First-principles data

Task: estimate the r2SCAN+rVV10 result for rhombohedral La₄ON₂ (R3̄m).
Answer: magnitude of C_Q(N) 0.144 MHz and highest N NQR frequency 0.108 MHz

Task: estimate the DFT-r2SCAN result for Sr2Ir3AuSb4 (P-4m2).
Answer: Ir 5d orbital occupancy per atom 8.4, band center ε_5d − E_F of occupied Ir states -2.62 eV, Au 5d orbital occupancy per atom 9.7, band center ε_5d − E_F of occupied Au states -5.27 eV, Sb 5s orbital occupancy per atom 1.6 and band center ε_5s − E_F of occupied Sb states -10.21 eV

Task: estimate the DFT-r2SCAN result for orthorhombic Ba₅Ga₂ (Ibam).
Answer: DOS at E_F 0.30 per eV per atom

Task: estimate the r2SCAN+rVV10 result for monoclinic (NO)(SO₃Cl) (P2₁/c).
Answer: E_f -0.73 eV/atom

Q: What does DFT-r2SCAN give for monoclinic Cs₂(H₃PO₄)(SeO₄) (P2₁/c)?
A: The bulk modulus B is 20 GPa.

Task: estimate the DFT-r2SCAN result for orthorhombic HfZrNiCu (Amm2).
Answer: calculated electronic band gap 0.00 eV

Q: What does r2SCAN+rVV10 give for C16H28Mg3N2O24 (P-1)?
A: The shortest H–O distance is 0.97 Å, the shortest H–C distance is 1.08 Å, the shortest C–O distance is 1.25 Å, the shortest N–C distance is 1.33 Å, the nearest-neighbour spacing d(C–C) is 1.39 Å and the shortest Mg–O distance is 2.03 Å.

Task: estimate the DFT-HSE06 result for tetragonal Eu₂NiH₆ (I4/mmm).
Answer: calculated electronic band gap 0.00 eV

Task: estimate the DFT-r2SCAN result for tetragonal Sr₂Ag₃AuZn₄ (P4̄m2).
Answer: reflectivity (450 nm) 74 %, reflectivity (550 nm) 74 %, reflectivity (633 nm) 76 % and reflectivity (650 nm) 75 %

Task: estimate the DFT-r2SCAN result for tetragonal Zr₄IrAg (P4/mmm).
Answer: DOS at E_F 0.62 per eV per atom

Task: estimate the DFT-r2SCAN result for rhombohedral Bi₂MnGeS₆ (R3).
Answer: E_above_hull 123 meV atom⁻¹, E_coh 3.38 eV/atom, crystal density 5.44 g cm⁻³ and spin-orbit-corrected formation energy per atom -0.367 eV/atom

Task: estimate the DFT-r2SCAN result for orthorhombic Ti₆Mn₅Fe (Immm).
Answer: Ti 3d orbital occupancy per atom 3.0, band center ε_3d − E_F of occupied Ti states -1.79 eV, Mn 3d orbital occupancy per atom 5.9, band center ε_3d − E_F of occupied Mn states -1.93 eV, Fe 3d orbital occupancy per atom 6.9 and band center ε_3d − E_F of occupied Fe states -1.99 eV

Q: What does r2SCAN+rVV10 give for Cs5NbO4F2 (Amm2)?
A: The Cs 5p orbital occupancy per atom is 5.9, the occupied Cs 5p band center relative to the valence band maximum is -6.73 eV, the Nb 4d orbital occupancy per atom is 2.8, the occupied Nb 4d band center relative to the valence band maximum is -2.11 eV, the O 2p orbital occupancy per atom is 5.0 and the occupied O 2p band center relative to the valence band maximum is -1.03 eV.

Q: What does r2SCAN+U give for orthorhombic RbEuMnO₃ (Cmcm)?
A: The E_f is -2.29 eV/atom.

Task: estimate the DFT-r2SCAN result for Mg5Rh4Bi (P4/mmm).
Answer: DOS at E_F 0.39 per eV per atom

Task: estimate the DFT-r2SCAN result for orthorhombic Sc₃CoGe₂ (Pnma).
Answer: principal component of the electric field gradient at the cobalt site 10.6 ×10²¹ V/m², (V_xx − V_yy)/V_zz at the Co site 0.02, magnitude of C_Q(Co) 108 MHz and highest Co NQR frequency 23.1 MHz

Task: estimate the DFT-r2SCAN result for tetragonal Hf₂Co₆B (P4/mmm).
Answer: shortest Co–B distance 1.91 Å, nearest-neighbour spacing d(Co–Co) 2.56 Å and shortest Hf–Co distance 2.59 Å

Task: estimate the DFT-r2SCAN result for rhombohedral Ag₆ScF₁₂ (R3̄).
Answer: slope of ln(magnetic moment) vs. ln(volume) 0.23 and K 61.4 GPa

Task: estimate the r2SCAN+rVV10 result for hexagonal LaPuCl₆ (P6̄).
Answer: magnitude of the Pu spin magnetic moment with spin-orbit coupling 4.60 μ_B and total spin mag. moment incl. SO coupling 4.84 μB per formula unit

Task: estimate the DFT-r2SCAN result for tetragonal V₅Cr₄Rh (P4/mmm).
Answer: shortest V–Cr distance 2.50 Å and shortest V–Rh distance 2.63 Å

Task: estimate the r2SCAN shifted to the HSE06 gap result for monoclinic BiGaRh₂S₆ (P2₁/m).
Answer: long-wavelength refractive index 3.31, high-frequency dielectric constant 11.0, refractive index at 589 nm 4.32, long-wavelength refractive-index anisotropy 0.319, double refraction for 589 nm light 0.598 and energy at which direct absorption first reaches 1 per micrometre 1.99 eV

Q: What does DFT-r2SCAN give for monoclinic YFeC₂ (Cc)?
A: The net spin moment is 0.00 μ_B/atom.

Q: What does DFT-r2SCAN give for tetragonal CaAmV₂O₈ (I4̄m2)?
A: The principal component of the electric field gradient at the calcium site is 1.68 ×10²¹ V/m², the (V_xx − V_yy)/V_zz at the Ca site is 0.00, the magnitude of C_Q(Ca) is 1.66 MHz and the highest Ca NQR frequency is 0.356 MHz.

Task: estimate the r2SCAN+rVV10 result for tetragonal AgCuPdBr₆ (P4₂nm).
Answer: shortest Cu–Br distance 2.49 Å, shortest Pd–Br distance 2.50 Å and shortest Ag–Br distance 2.68 Å